DFT results

When tetragonal In3Ti2 (space group P4/m) is calculated with DFT (PBEsol), the formation energy is -0.2 eV atom⁻¹. When rhombohedral BaZnC2O6 (space group R-3) is calculated with r2SCAN+rVV10, the formation energy is -2.0 eV atom⁻¹. When CdZr(AsO4)2 (space group I-4m2) is calculated with r2SCAN+rVV10, the formation energy is -2.0 eV atom⁻¹. We ran DFT (r2SCAN) on hexagonal Ti3Zr (space group P63/mmc) and found that its formation energy is 0.0 eV atom⁻¹. We ran DFT (r2SCAN) on monoclinic Ir2Tb2Ge (space group C2/c) and found that its formation energy is -1.0 eV atom⁻¹. We ran DFT (r2SCAN) on tetragonal CoCeGe (space group P4/nmm) and found that its formation energy is -0.6 eV atom⁻¹. When monoclinic ScGeTe3 (space group P21/m) is calculated with r2SCAN+rVV10, the formation energy is -0.7 eV atom⁻¹. When monoclinic W5Li7O16 (space group Cm) is calculated with DFT (r2SCAN), the formation energy is -2.3 eV atom⁻¹. We ran r2SCAN+rVV10 on Ga3SiCN3 (space group Pm) and found that its formation energy is -0.6 eV atom⁻¹. We ran hybrid DFT (HSE06) on monoclinic V8AgCa7O16 (space group C2) and found that its formation energy is -2.6 eV atom⁻¹. We ran DFT (r2SCAN) on Ti6ZnSb (space group P-6m2) (no spin) and found that its formation energy is -0.3 eV atom⁻¹. When hexagonal ScHI2 (space group P63/mmc) is calculated with rev-vdW-DF2, the formation energy is -1.0 eV atom⁻¹. When tetragonal Ga2PdBaGe (space group I4mm) is calculated with DFT (r2SCAN), the formation energy is -0.6 eV atom⁻¹. When Sc2VIr5B2 (space group P4/mbm) is calculated with DFT (r2SCAN), the formation energy is -0.9 eV atom⁻¹. We ran DFT (r2SCAN) on tetragonal SnCdRb2Te4 (space group I-42m) and found that its formation energy is -0.8 eV atom⁻¹. We ran DFT (r2SCAN) on orthorhombic Nb3Sc2Ge3 (space group Amm2) and found that its formation energy is -0.7 eV atom⁻¹. When triclinic W5Y36TeO72 (space group P-1) is calculated with DFT (r2SCAN), the formation energy is -3.6 eV atom⁻¹. We ran DFT (r2SCAN) on orthorhombic Zr4GeN2 (space group Cmcm) and found that its formation energy is -1.4 eV atom⁻¹. When tetragonal PbPt6Hf (space group P4/mmm) is calculated with DFT (r2SCAN), the formation energy is -0.7 eV atom⁻¹. We ran r2SCAN+rVV10 on orthorhombic LiNaSe (space group Pnma) and found that its formation energy is -1.4 eV atom⁻¹. When orthorhombic AlNi2Ge3 (space group C2221) is calculated with DFT (r2SCAN), the formation energy is -0.3 eV atom⁻¹. We ran DFT (r2SCAN) on ScPdPt6 (space group P4/mmm) and found that its formation energy is -0.6 eV atom⁻¹. When Ti3PdZn2 (space group Pmmm) is calculated with DFT (r2SCAN), the formation energy is -0.3 eV atom⁻¹. We ran DFT (r2SCAN) on Ca7FePt24O48 (space group Cmmm) and found that its formation energy is -1.2 eV atom⁻¹. When zabuyelite (Li2CO3) (space group C2/c) is calculated with DFT (r2SCAN), the formation energy is -2.0 eV atom⁻¹. In experiments on Li2CO3 (C2/c), the formation enthalpy is -1215.9 kJ/mol (298 K). We ran DFT (r2SCAN) on LaScCu2Si2 (space group P-3m1) and found that its formation energy is -0.7 eV atom⁻¹. We ran DFT (r2SCAN) on trigonal Ge5Te6 (space group P-31c) and found that its formation energy is 0.0 eV atom⁻¹. We ran r2SCAN+rVV10 on monoclinic Bi3Mg2Sr2 (space group C2/m) and found that its formation energy is -0.8 eV atom⁻¹. We ran r2SCAN+rVV10 on monoclinic Pd3Se4 (space group C2/m) and found that its formation energy is -0.3 eV atom⁻¹. When tetragonal NiScC2 (space group P4/nmm) is calculated with DFT (r2SCAN), the formation energy is -0.4 eV atom⁻¹. We ran hybrid DFT (HSE06) on triclinic Zr8Mo4O48NP7 (space group P1) and found that its formation energy is -2.6 eV atom⁻¹. When orthorhombic AlZnAsSe (space group Pmn21) is calculated with DFT (r2SCAN), the formation energy is -0.7 eV atom⁻¹.